Task: estimate the isotropic Eliashberg theory in PBEsol result for Al3Ti4N7 (aluminum titanium nitride) [No. 156].
Answer: isotropic Migdal–Eliashberg critical temperature 10.0 K

Q: What does HSE06 give for ordered PbZr0.5Ti0.5O3 [No. 160] (remark: with spin-orbit coupling)?
A: The E_compound − E_competing phases is 53 meV per atom.

Q: What does r²SCAN's bands fitted to HSE06's (with spin-orbit coupling) give for Ag2 Ca1 Ge1 Te4 [No. 121] (temperature: 900, bands: hse06, carriers: holes, doping: 19)?
A: The HSE06+SOC band gap of the bands used is 1.26 eV.

Q: What does r2SCAN give for a (112)-oriented surface of LiMg4InSi (lithium magnesium indium silicide) [No. 123]?
A: The work function is 3.9 eV.

Task: estimate the r2SCAN result for LuCuO2 (lutetium copper oxide) [No. 62].
Answer: mass density 8.59 g/cm3, E_compound − E_competing phases 60 meV per atom and cohesive energy 6.02 eV/atom

Task: estimate the the Boltzmann equation for a metal (on r²SCAN's electron-phonon coupling, with PBEsol's spin-orbit correction) result for hexagonal hafnium diboride (spin-orbit: if heavy).
Answer: resistivity due to electron-phonon scattering at 300 K 5.58 uOhm cm, electrical resistivity due to phonon scattering at 300 K in the direction of highest conductivity (r²SCAN plus any spin-orbit coupling correction) 5.28 uOhm cm, resistivity anisotropy ρ_max/ρ_min (r2SCAN, with any spin-orbit correction) 1.19, r2SCAN electron mean free path at 300 K, including any spin-orbit correction 43.8 nm, r2SCAN Drude scattering time τ of electrons at 300 K, including any SOC correction 41.0 fs and electrical resistivity of a square nanowire 8 nm wide at 300 K (r2SCAN, with any SOC correction) 28.9 uOhm cm
As measured, it has a resistivity of 10 μΩ cm.

Task: estimate the r2SCAN result for Ag3 As6 Ge3 Sn2 [No. 217].
Answer: V/N 23 A^3/atom

Task: estimate the r²SCAN+U result for MgFe2PdO6 (magnesium iron palladium oxide) [No. 146].
Answer: maximum magnetic moment on an individual atom 3.95 μ_B and energy of the lowest non-ferromagnetic order relative to the ferromagnetic state -85 meV per magnetic atom